Calculated properties

Compound & System & Functional & Remark & Result \\
\hline
interfacial Si dangling bond (C₃ back-bonds) at nitrided SiO$_{2}$ on polar 4H-SiC & 0.7 Å into the 4H-SiC from interface 1, the Si face, (0001), of 4H-SiC against nitrided SiO2, total charge 0, reaction: Si• + HF → Si-F + H & RPBE & one path at one site in one model; the products have a lower arrangement; not checked against measurements & reverse barrier 0.83 eV \\
OH-terminated a-Al$_{2}$O$_{3}$, 7.2 OH/nm² & etch step *Al + *OH + HCl(g) → *Al-Cl + H2O(g) (HCl turning OH into H2O), surface unit cell of 1.11 nm² & RPBE//r²SCAN+rVV10 & not checked against measurements; a higher saddle may lie on the way; one patch of a glass that a learned potential made; the saddle covers only a later part of the step; the saddle covers only part of the step; the surface is metastable, as it has a lower form & reverse barrier (from the adsorbed products) 0.21 eV \\
a regular In-O bond near the interface of amorphous SiO2 on amorphous InGaZnO4 (model 2) & 0.4 Å into the amorphous SiO2 from interface 1, total charge 0, reaction: In-O + H2O → In-OH + H-O & RPBE & one path at one site in one model; the bonds that change differ from those named; an end point may not be fully relaxed; the path dips below its end; not checked against measurements & reverse barrier 0.09 eV \\
otherwise H-covered Si(001)-2×1 with unrebonded SB steps & reaction CH3* + H* → CH4(g) (recombinative desorption) at two neighbouring atoms of a step's edge (Ge-CH3 and Ge-H), 4.73 nm² cell & r²SCAN+rVV10 & this method missed its lab check on barriers; a spin crossing wasn't calculated; a state with two lone dangling bonds may have a lower, spin-polarized form; its electronic state is in doubt & reverse barrier (from the adsorbed products) 1.35 eV \\
host O atom near the interface of a-HfO$_{2}$ on a-InGa$_{3}$Zn$_{2}$O$_{8}$ & 4.0 Å into the amorphous InGa3Zn2O8 from interface 2, total charge +1, reaction: O-H → H on another O, sought towards the channel's middle & r²SCAN & one path at one site in one model; may include a change elsewhere in the stack; the products have a lower arrangement; not checked against measurements & reverse barrier 0.26 eV; reaction energy (final less initial state) 0.82 eV \\
Ge(100)-2×1 with the dangling bond of every dimer atom saturated by one Br & etch step (*Ge)GeBr3 → *GeBr + GeBr2(g) (GeBr2 leaving; once the site has reacted with 2 Br2), 1.28 nm² supercell & rev-vdW-DF2//r²SCAN+rVV10 & r2SCAN+rVV10 missed its lab check on barriers; includes the strain of a crowded layer; may include the relief of strain in an etched pit; other bonds change too & reverse barrier (from the adsorbed products) 0.91 eV \\
β-Si$_{3}$N$_{4}$(0001) terminated with 6.0 NH$_{2}$ and 6.0 NH groups per nm² & reaction N-SiH2Cl* + N2H4 → N-SiH2(NHNH2)* + HCl (co-reactant's ligand exchange; following N-H* + SiH2Cl2 → N-SiH2Cl* + HCl; the grafted Si is bonded to one NH of the surface), surface cell area 1.50 nm² & r²SCAN+rVV10 & this method missed its lab check on barriers; other bonds change too & reverse barrier (from the adsorbed products) 0.61 eV; overall barrier (largest rise from any state to a later one, desorption included) 1.07 eV \\
Si dangling bond back-bonded to two N and one O near the Si$_{4}$O$_{5}$N$_{2}$/Si(001) interface & 1.9 Å into the amorphous Si4O5N2 from interface 1, total charge 0, reaction: Si• + NH3 → Si-NH2 + H & RPBE & one path at one site in one model; the bonds that change differ from those named; the released atom ends up bonded, not free; not checked against measurements & reverse barrier 0.90 eV \\
fluorinated (10$\bar{1}$0)-oriented wurtzite ZnO, fluorine areal density 11.9×10¹⁴ cm⁻² & ligand transfer F* + Al(C2H5)3 → C2H5* + AlF(C2H5)2, which hands C2H5 to a top Zn atom (originally bonded to 4 F and 1 O), surface unit cell of 1.34 nm² & rev-vdW-DF2//r²SCAN+rVV10 & r2SCAN+rVV10 missed its lab check on barriers; a higher saddle may lie on the way; a lower path may exist; its electronic state is in doubt; the surface is metastable, as it has a lower form & reverse barrier (from the adsorbed products) 1.00 eV; overall barrier (largest rise from any state to a later one, desorption included) 1.46 eV \\
Si(111) with one Cl bonded to every outermost Si atom & etch step (*Si)3SiCl + Cl(g) → (*Si)2SiCl2 + *Si• (Cl• breaking the Si-Si back bond), surface unit cell of 1.15 nm² & r²SCAN+rVV10 & this method missed its lab check on barriers; its electronic state is in doubt; semilocal DFT tends to lower or remove radicals' barriers; the etchant has already bound at the start; the saddle covers only part of the step; the saddle may be that of another motion & reverse barrier 0.14 eV \\
(001) silicon with a SiO$_{2}$ overlayer & Si dangling bond (backed by three Si, a model of the Pb1 centre) near the interface, 0.6 Å into the Si from interface 2, total charge 0, reaction: Si-H + H2O → Si-OH + H2 & RPBE & one path at one site in one model; the products have a lower arrangement; not checked against measurements & reverse barrier 1.48 eV; reaction energy (final less initial state) -0.07 eV \\
a Si dangling bond (backed by three Si) near the interface of HfO2 on Si(001) & 0.7 Å into the Si from interface 2, the lower (001) face of Si against HfO2, total charge 0, reaction: Si• + HCl → Si-Cl + H & LC-ωPBE & one path at one site in one model; the bonds that change differ from those named; the released atom ends up bonded, not free; an end point may not be fully relaxed; the products have a lower arrangement; not checked against measurements & reverse barrier 1.29 eV; reaction energy (final less initial state) -1.06 eV \\
α-cristobalite SiO$_{2}$(101) surface with a single-silanol density of 4.9 nm⁻² & reaction O-Hf(NEtMe)3* + H2Se → O-Hf(NEtMe)2(SeH)* + HNEtMe (co-reactant's ligand exchange; following O-H* + Hf(NEtMe)4 → O-Hf(NEtMe)3* + HNEtMe; the grafted Hf is bonded to one O and one OH of the surface), surface cell area 1.63 nm² & rev-vdW-DF2//r²SCAN+rVV10 & r2SCAN+rVV10 missed its lab check on barriers; a lower path may exist; other bonds change too & reverse barrier (from the adsorbed products) 0.66 eV \\
H-terminated AlN(0001)-(2×2) with N adatoms & reaction SiH4(g) + H* → SiH3* + H2(g) (exchange with a surface group; the molecule's H atom bonds to the surface group's H atom, and the rest of the molecule stays on the surface) at a surface N adatom, surface cell area 1.00 nm² & RPBE//r²SCAN+rVV10 & not checked against measurements; the product isn't quite the equation's & reverse barrier (from the adsorbed products) 0.38 eV \\
unsaturated bond on a Ga atom bonded to three N atoms, close to the interface of Si$_{3}$N$_{4}$ on the polar faces of Al$_{0.25}$Ga$_{0.75}$N & 0.6 Å into the Al0.25Ga0.75N from interface 1, the metal face, (0001), of Al0.25Ga0.75N against Si3N4, total charge 0, reaction: Ga• + H2O → Ga-OH + H & r²SCAN+rVV10 & one path at one site in one model; the bonds that change differ from those named; a higher saddle may be missing; the products have a lower arrangement; not checked against measurements & reverse barrier 0.82 eV \\
N-vacancy defect near the interface between Si$_{2}$N$_{2}$O and Si(001) & 1.4 Å into the amorphous Si2N2O from interface 1, total charge +2, reaction: H in the N vacancy → the vacancy + H on a nearby anion & HSE06 & one path at one site in one model; the products have a lower arrangement; not checked against measurements & reverse barrier 0.73 eV; reaction energy (final less initial state) 0.78 eV \\
dangling bond on an N atom bonded to two Si, near Si$_{3}$N$_{4}$/polar-GaN interfaces & 1.8 Å into the amorphous Si3N4 from interface 2, the N face, (000-1), of GaN against Si3N4, total charge 0, reaction: among the atoms of N• + H2, a step that breaks N-H and N-H and forms N-H & r²SCAN+rVV10 & one path at one site in one model; a more direct path may be much lower; more than one step, with one saddle converged; the products have a lower arrangement; not checked against measurements & reverse barrier 0.12 eV \\
bare W(110) & reaction WCl4* → WCl3* + Cl* (further dissociation; following WCl5 → WCl4* + Cl*; the grafted W is bonded to four W of the surface), 1.13 nm² cell & rev-vdW-DF2//r²SCAN+rVV10 & not checked against measurements; other bonds change too & reverse barrier 1.49 eV \\
5-fold site of α-AlF$_{3}$(01$\bar{1}$2) & ligand transfer F* + Sn(acac)2 → acac* + SnF(acac), which hands acac to a top Al atom (originally bonded to 5 F), surface unit cell of 1.92 nm² & r²SCAN+rVV10 & this method missed its lab check on barriers; a higher saddle may lie on the way; a lower path may exist; the saddle covers only a later part of the step; the saddle covers only part of the step; the saddle may be that of another motion & reverse barrier (from the adsorbed products) 0.69 eV \\
Ru(0001) + 4.0 Cl nm⁻² (terrace) & etch step *RuCl + *Cl → RuCl2(g) (the Ru is an adatom, and takes Cl from the terrace), surface unit cell of 1.01 nm² & r²SCAN+rVV10 & not checked against measurements; a higher saddle may lie on the way; the product is barely a minimum & reverse barrier (from the adsorbed products) 0.01 eV \\
regular Hf-O bond near the interface of amorphous HfO2 on monolayer WSe2 & 2.4 Å into the amorphous HfO2 from interface 1, total charge 0, reaction: Hf-O + H2O → Hf-OH + H-O & RPBE & one path at one site in one model; the end is hardly a minimum; the products have a lower arrangement; not checked against measurements & reverse barrier 0.04 eV; reaction energy (final less initial state) 0.97 eV \\
near-interface regular Ga–O bond, a-Al$_{2}$O$_{3}$ on a-InGaZn$_{4}$O$_{7}$ & 0.3 Å into the amorphous InGaZn4O7 from interface 1, total charge 0, reaction: Ga-O + H2 → Ga-H + H-O & HSE06 & one path at one site in one model; an end point may not be fully relaxed; the products have a lower arrangement; not checked against measurements & reverse barrier 0.34 eV; reaction energy (final less initial state) 0.62 eV \\
chlorinated rutile TiO2(110), with 2.6 terminal Cl and 2.6 bridging Cl per nm² & etch step *TiCl2 + HCl(g) → *TiCl2-Cl + H (on 1 O) (HCl splitting its H-Cl bond), at a site where one Ti atom starts bonded to O at 1.83, O at 1.84, O at 1.96, O at 2.01, Cl at 2.47, Cl at 2.50 Å, 1.15 nm² cell & rev-vdW-DF2//r²SCAN+rVV10 & not checked against measurements; a higher saddle may lie on the way; includes the strain of a crowded layer; other bonds change too; sensitive to the slab's thickness; the product isn't quite the equation's; the saddle covers only a later part of the step; the saddle covers only part of the step & reverse barrier 0.75 eV \\
N-vacancy defect near the interface between Si$_{3}$N$_{4}$ and Si(001) & 0.1 Å into the Si from interface 1, total charge +2, reaction: H in the N vacancy → the vacancy + H on a nearby anion & HISS & one path at one site in one model; the products have a lower arrangement; not checked against measurements & reverse barrier 1.43 eV; reaction energy (final less initial state) 1.22 eV \\